Formula; Symmetry; Case; Functional; Result
MgMn4S8; R-3m; -; PBEsol+DMFT at 600 K with a fixed double counting; "magnetic-ion contribution to the states at the poorer edge of the DMFT gap (0 if there is no gap or a wide band sets it) 0.0 %; DMFT lasting moment m averaged over the Mn sites 3.4 Bohr magnetons"
rutile MnF2; P42/mnm; double counting: following, kelvin: 600; PBEsol+DMFT at 600 K; magnetic-ion contribution to the states at the poorer edge of the DMFT gap (0 if there is no gap or a wide band sets it) 0.0 %